Calculations on an ordered alloy with bismuth at a site fraction x = 1/16 on the silicon sublattice of silicon (Fd-3m) (neutral Si15Bi cell of symmetry F-43m, in tension along [111], other stresses relaxed) with HSE06 on r2SCAN geometries (remark: not checked against measurements; a rough estimate, from a coarse k-mesh; earlier instabilities weren't tested) yield an ideal tensile strength estimated at the r2SCAN peak strain of 16.6 GPa.